First-principles data

According to LDA + Kubo-Greenwood on PBEsol geometries, randomly distributed substitutional Ag on Al sites in NiAl (space group Pm-3m) (c = 6.1/100 per lattice site, or 12% relative to Al sites only, static ions, directional average) has a residual resistivity ρ0 of 10.1 micro-ohm cm and a residual resistivity per unit defect concentration of 1.6 μΩ cm per % of sites.
According to PBEsol + Kubo-Greenwood, randomly distributed substitutional Ta on Al sites in Al (space group Fm-3m) (2.9 defects per 100 lattice sites, static lattice, directionally averaged) has a residual resistivity ρ0 of 17.0 micro-ohm cm and a residual resistivity per unit defect concentration of 5.9 μΩ cm per % of sites.
At the r2SCAN + Kubo-Greenwood on PBEsol geometries level, randomly distributed substitutional Si on Al sites in RuAl (space group Pm-3m) (c = 25.0/100 per lattice site, or 50% relative to Al sites only, static ions, directional average) shows a residual resistivity ρ0 of 7.6 micro-ohm cm and a residual resistivity per unit defect concentration of 0.30 μΩ cm per % of sites.
At the PBEsol + Kubo-Greenwood level, randomly placed Zr atoms on Ru sites in Ru (space group P63/mmc) (3.1 per 100 lattice sites, atoms at rest, averaged over directions) shows a residual resistivity ρ0 of 13.1 micro-ohm cm and a residual resistivity per unit defect concentration of 4.2 μΩ cm per % of sites.
According to PBEsol + Kubo-Greenwood, randomly placed Br atoms on Ir sites in Ir (space group Fm-3m) (5.8 per 100 lattice sites, atoms at rest, averaged over directions) has a residual resistivity ρ0 of 28.3 micro-ohm cm and a residual resistivity per unit defect concentration of 4.9 μΩ cm per % of sites.
At the r2SCAN + Kubo-Greenwood on PBEsol geometries level, randomly distributed substitutional In on Rh sites in Rh (space group Fm-3m) (12.0 defects per 100 lattice sites, static lattice, directionally averaged) shows a residual resistivity ρ0 of 42.8 micro-ohm cm and a residual resistivity per unit defect concentration of 3.6 μΩ cm per % of sites.
According to r2SCAN + Kubo-Greenwood on PBEsol geometries, randomly distributed substitutional Rh on W sites in W (space group Im-3m) (12.0 defects per 100 lattice sites, static lattice, directionally averaged) has a residual resistivity ρ0 of 56.2 micro-ohm cm and a residual resistivity per unit defect concentration of 4.7 μΩ cm per % of sites.
According to LDA + Kubo-Greenwood on PBEsol geometries, Co65Mo35 with an amorphous structure (melt-quench structure, FM start, frozen ions, spin-up and spin-down conductivities added) (remark: the same calculation in PBEsol missed its lab check on glasses; spin mixing could raise it; a learned potential made the glass) has a residual resistivity of 105 micro-ohm cm.
At the PBEsol + Kubo-Greenwood level, amorphous Ru72Si18N10 (melt-quenched, atoms at rest) (remark: the same calculation in r2SCAN missed its lab check on glasses; quenched so fast that a real film may be bonded otherwise; a learned potential made the glass) shows a residual resistivity of 135 micro-ohm cm.
According to r2SCAN + Kubo-Greenwood on PBEsol geometries, antisite mixing between the sublattices of Zr4Al3 (space group P6/mmm) (S_LRO = 0.75, versus 1 for the ordered crystal and 0 for random site occupancy, static ions, orientational average) (remark: not checked against measurements) has a residual resistivity ρ0 of 160 micro-ohm cm.
At the LDA + Kubo-Greenwood on PBEsol geometries level, randomly distributed B interstitials in Al3Sc (space group Pm-3m) (5.8 defects per 100 lattice sites, static lattice, directionally averaged) (remark: not checked against measurements) shows a residual resistivity ρ0 of 48.5 micro-ohm cm and a residual resistivity per unit defect concentration of 8.4 μΩ cm per % of sites.
According to PBEsol + Kubo-Greenwood, antisite mixing between the sublattices of Nb3Al (space group Pm-3n) (S_LRO = 0.75, versus 1 for the ordered crystal and 0 for random site occupancy, static ions, orientational average) (remark: not checked against measurements) has a residual resistivity ρ0 of 83.0 micro-ohm cm.